Simulation summary

1. amorphous HfO2 surface with an OH density of 6.7 nm⁻², tetrakis(dimethylamido)hafnium adsorbed on a full inhibitor layer of ethanol (bound by EtOH + OH* → C2H5O* + H2O; 5.9 per nm²), 1.19 nm² cell, gas at 10 Pa: transition-state theory on ωB97M-V//r²SCAN+rVV10 (remark: not checked against measurements; one patch of a glass that a learned potential made; with estimated vibrations) log10 of the equilibrium fractional coverage by the intact molecule, ignoring reactions (250 °C) -6.7